When orthorhombic Cd2SnO4 is calculated with r²SCAN (remark: no self-trapped carrier was found), the electron self-trapping energy is 0.00 eV.
We ran r2SCAN+rVV10 on Zn3SnAs2Te2 [#115] and found that its shear modulus is 30 GPa and its Young's modulus is 76 GPa.